Computed values

## Bi2RuFeO6 (R3)
PBE results
near-Fermi-level density of states (DOS, window half-width ≈ 0.2 eV): 0.729 states/eV per atom
spin polarisation in the vicinity of the Fermi level: 28.66 %
maximum site-projected spin moment: 3.682 μB

## Ta2NbCo9 (P-3m1), +3% uniaxial strain along [11-20], other dimensions held
r²SCAN results
⟨d_NN⟩: 2.546 angstrom
shortest Nb–X distance (X in the first shell): 2.546 angstrom
distance from Nb to its farthest first-shell neighbor: 2.623 angstrom

## As₄GaIn₄N (#119)
PET-OMAD-S (machine-learned potential) results
formation energy from the elements: -0.08 eV per atom

## K₂O₆WZr (#123), at 3 GPa
PBEsol results
near-Fermi-level density of states (DOS, window half-width ≈ 0.2 eV): 0.099 states/eV per atom